ωB97M-V//ωB97X-D3(BJ) run on removal of OCH2CF3 from gaseous ZrCl3(OCH2CF3) to leave ZrCl3 (remark: not checked against measurements) finished: bond dissociation energy at 0 K = 4.95 eV